Simulation summary

Q: What does SG4 give for monoclinic VNb2CN2 [Pm, #6]?
A: The density of states within about 0.4 eV of the Fermi level is 0.509 states/eV per atom.

Q: What does r2SCAN give for a neutral Ba vacancy (site 1 of 3) in Ba5Sr4Ca4 [P-1] (26-atom cell)?
A: The mean outward shift of the defect site's first shell of neighbours is -0.178 Å and the largest shift of a host atom is 0.241 Å.